Task: estimate the r2SCAN+U result for CdNi2TeO6 (space group R3).
Answer: ab-plane effective electron mass 0.34 m0 and c-axis electron effective mass 0.33 m0

Task: estimate the r2SCAN result for Al<sub>2</sub>Sr<sub>3</sub>O<sub>6</sub> (space group I4/mmm).
Answer: ab-plane effective electron mass 0.55 m0 and c-axis electron effective mass 1.3 m0

Q: What does r2SCAN give for Ir<sub>3</sub>PaBa<sub>4</sub>O<sub>12</sub> (space group R-3m)?
A: The ab-plane effective electron mass is 17 m0 and the c-axis electron effective mass is 1.2 m0.

Q: What does r2SCAN+rVV10 give for C<sub>17</sub>H<sub>13</sub>NOS<sub>2</sub> (space group P-1)?
A: The electron mass 5° off the [1−10] direction is 1.2 m0, the conduction-band effective mass at 25° from the a axis is 17 m0 and the electron mass 10° off the ab-plane normal is 36 m0.

Q: What does r2SCAN+rVV10 give for ordered Cs<sub>1.5</sub>K<sub>0.5</sub>NaBi (space group P3m1)?
A: The ab-plane effective electron mass is 0.13 m0 and the c-axis electron effective mass is 0.20 m0.

Task: estimate the r2SCAN+rVV10 result for C<sub>22</sub>H<sub>14</sub>O (space group P-1).
Answer: conduction-band effective mass at 23° from the a axis 2.5 m0 and conduction-band effective mass at 5° from the c axis 6.9 m0

Task: estimate the r2SCAN+U result for WSrF<sub>6</sub> (space group P-1).
Answer: conduction-band effective mass at 4° from the c axis 34 m0

Q: What does r2SCAN give for TaAgO<sub>3</sub> (space group Pnma)?
A: The m<sub>e</sub>* along a is 0.46 m0, the c-axis electron effective mass is 0.48 m0 and the electron effective mass along b is 0.55 m0.

Q: What does r2SCAN give for HfNa<sub>2</sub>Te<sub>3</sub>O<sub>12</sub> (space group R-3m)?
A: The ab-plane effective electron mass is 0.47 m0 and the c-axis electron effective mass is 0.39 m0.

Task: estimate the r2SCAN result for Cd<sub>2</sub>Na<sub>2</sub>PoO<sub>6</sub> (space group C2/m).
Answer: electron effective mass along b 0.40 m0, conduction-band effective mass at 6° from the a axis 0.43 m0 and electron mass 6° off the ab-plane normal 0.51 m0

Task: estimate the r2SCAN+U result for hexagonal RbNiF3 (space group P63/mmc).
Answer: ab-plane effective electron mass 4.7 m0 and c-axis electron effective mass 15 m0

Task: estimate the r2SCAN+U result for SrMnB<sub>2</sub>O<sub>6</sub> (space group R-3).
Answer: ab-plane effective electron mass 3.9 m0

Task: estimate the r2SCAN+rVV10 result for ScPSe2S2 (space group P-1).
Answer: conduction-band effective mass at 21° from the a axis 0.59 m0, conduction-band effective mass at 22° to the b direction 1.1 m0 and electron mass 22° off the [1−11] direction 2.7 m0

Q: What does r2SCAN+rVV10 give for Ca2CdBiP (space group Cmc21)?
A: The electron effective mass along b is 0.14 m0, the c-axis electron effective mass is 0.17 m0 and the m<sub>e</sub>* along a is 0.20 m0.

Task: estimate the r2SCAN+rVV10 result for BaMg2P2 (space group P-3m1).
Answer: ab-plane effective electron mass 0.31 m0 and c-axis electron effective mass 1.5 m0

Q: What does r2SCAN give for K<sub>2</sub>Cu<sub>3</sub>Se<sub>4</sub>O<sub>12</sub> (space group P-1)?
A: The electron mass 2° off the [110] direction is 21 m0.

Q: What does r2SCAN+rVV10 give for C<sub>30</sub>H<sub>24</sub>CoN<sub>4</sub>O<sub>8</sub> (space group P-1)?
A: The electron mass 5° off the [011] direction is 3.6 m0, the electron mass 6° off the [01−1] direction is 38 m0 and the effective mass of conduction electrons along a direction inclined 5° to the reciprocal lattice vector a* is 50 m0.

Q: What does r2SCAN+rVV10 give for RhSBr (space group C2/m)?
A: The conduction-band effective mass at 3° from the c axis is 0.23 m0, the electron effective mass along b is 0.87 m0 and the effective mass of conduction electrons along a direction inclined 3° to the reciprocal lattice vector a* is 1.5 m0.

Q: What does r2SCAN+rVV10 give for URb<sub>2</sub>S<sub>2</sub>Br<sub>2</sub> (space group I4/mmm)?
A: The ab-plane effective electron mass is 3.4 m0.

Q: What does r2SCAN give for YAuSe2 (space group Ima2)?
A: The m<sub>e</sub>* along a is 0.18 m0, the electron effective mass along b is 0.23 m0 and the c-axis electron effective mass is 1.2 m0.

Task: estimate the r2SCAN result for TcBa<sub>2</sub>NaN<sub>4</sub> (space group Pmmn).
Answer: m<sub>e</sub>* along a 0.65 m0, electron effective mass along b 0.65 m0 and c-axis electron effective mass 1.6 m0

Task: estimate the r2SCAN result for SnK<sub>2</sub>F<sub>6</sub> (space group P4<sub>2</sub>/mnm).
Answer: ab-plane effective electron mass 0.75 m0 and c-axis electron effective mass 0.73 m0

Q: What does r2SCAN+rVV10 give for AlInS<sub>3</sub> (space group Cmc2<sub>1</sub>)?
A: The m<sub>e</sub>* along a is 0.48 m0, the c-axis electron effective mass is 0.58 m0 and the electron effective mass along b is 0.93 m0.

Q: What does r2SCAN+rVV10 give for C<sub>13</sub>H<sub>8</sub>Cl<sub>4</sub>N<sub>2</sub> (space group P-1)?
A: The conduction-band effective mass at 12° from the a axis is 2.5 m0, the conduction-band effective mass at 7° to the b direction is 6.5 m0 and the electron mass 9° off the ab-plane normal is 13 m0.

Task: estimate the r2SCAN+rVV10 result for Zn<sub>2</sub>P<sub>2</sub>Se<sub>6</sub> (space group C2/m).
Answer: electron mass 2° off the ab-plane normal 0.60 m0 and electron effective mass perpendicular to that direction 0.16 m0

Task: estimate the r2SCAN result for Bi<sub>6</sub>Ca<sub>4</sub>O<sub>13</sub> (space group Amm2).
Answer: m<sub>e</sub>* along a 0.14 m0 and c-axis electron effective mass 1.8 m0

Q: What does r2SCAN give for Sn<sub>4</sub>AuRb<sub>3</sub> (space group Pmmn)?
A: The c-axis electron effective mass is 0.34 m0, the m<sub>e</sub>* along a is 0.39 m0 and the electron effective mass along b is 1.2 m0.

Task: estimate the r2SCAN result for Ca4TiN4 (space group P-1).
Answer: effective mass of conduction electrons along a direction inclined 30° to the reciprocal lattice vector a* 0.45 m0, effective electron mass at 29° to the b* axis 0.59 m0 and conduction-band effective mass at 37° from the c axis 0.86 m0

Q: What does r2SCAN+rVV10 give for NSe<sub>2</sub> (space group P1)?
A: The conduction-band effective mass at 6° to the b direction is 0.40 m0, the conduction-band effective mass at 6° from the a axis is 0.59 m0 and the conduction-band effective mass normal to the (001) plane is 41 m0.

Task: estimate the r2SCAN result for PuCeO<sub>4</sub> (space group R-3m).
Answer: ab-plane effective electron mass 4.0 m0 and c-axis electron effective mass 8.1 m0

Task: estimate the r2SCAN+rVV10 result for moschelite (HgI).
Answer: ab-plane effective electron mass 0.78 m0 and c-axis electron effective mass 0.087 m0

Q: What does r2SCAN+rVV10 give for Dy<sub>2</sub>NdCs<sub>3</sub>Te<sub>6</sub> (space group C2/m)?
A: The electron effective mass along b is 0.41 m0, the m<sub>e</sub>* along a is 0.41 m0 and the conduction-band effective mass normal to the (001) plane is 0.61 m0.